DFT results

According to DFT-PBEsol, Zn<sub>5</sub>SrP<sub>4</sub> (space group P-3m1) has a D(E) averaged from about 0.2 eV below to about 0.2 eV above E<sub>F</sub> of 0.121 states/eV per atom.

According to DFT-PBEsol, Al<sub>3</sub>Pd<sub>2</sub>RhY<sub>2</sub>La (space group Amm2) has a D(E) averaged from about 0.2 eV below to about 0.2 eV above E<sub>F</sub> of 0.685 states/eV per atom.

At the r2SCAN+rVV10 level, Cu<sub>2</sub>Y<sub>2</sub>Li (space group P4/mbm) (external pressure of 4 GPa) (remark: doubtful) shows a D(E) averaged from about 0.2 eV below to about 0.2 eV above E<sub>F</sub> of 0.741 states/eV per atom.

At the MS2 level, Cu<sub>5</sub>Co (space group C2/m) shows a D(E) averaged from about 0.2 eV below to about 0.2 eV above E<sub>F</sub> of 0.349 states/eV per atom, a spin polarization near the Fermi level of -15.37 % and a largest atomic spin magnetic moment of 1.764 μB.

At the DFT (LDA) level, Al<sub>5</sub>CoPt<sub>4</sub> (space group P4/mmm) shows a D(E) averaged from about 0.2 eV below to about 0.2 eV above E<sub>F</sub> of 0.419 states/eV per atom, a spin polarization near the Fermi level of -3.31 % and a largest atomic spin magnetic moment of 0.572 μB.

At the DFT-HSE06 level, SnFe<sub>2</sub> (space group P6<sub>3</sub>/mmc) shows a D(E) averaged from about 0.2 eV below to about 0.2 eV above E<sub>F</sub> of 0.400 states/eV per atom, a spin polarization near the Fermi level of -49.66 % and a largest atomic spin magnetic moment of 2.989 μB.

At the DFT-r2SCAN level, V<sub>5</sub>Te<sub>4</sub> (space group I4/m) (remark: doubtful) shows a D(E) averaged from about 0.2 eV below to about 0.2 eV above E<sub>F</sub> of 0.231 states/eV per atom, a spin polarization near the Fermi level of 10.15 % and a largest atomic spin magnetic moment of 2.418 μB.

At the DFT-r2SCAN level, beta-WB (space group Cmcm) (ε_[010] = -0.8%, uniaxial) shows a D(E) averaged from about 0.2 eV below to about 0.2 eV above E<sub>F</sub> of 0.367 states/eV per atom, a mean magnitude of the group velocity on the Fermi surface of 6.933 10⁵ m/s, an energy difference ΔE with respect to the unstrained lattice of 0.764 meV/atom and a uniaxial stress σ (positive in tension) of -3.348 GPa.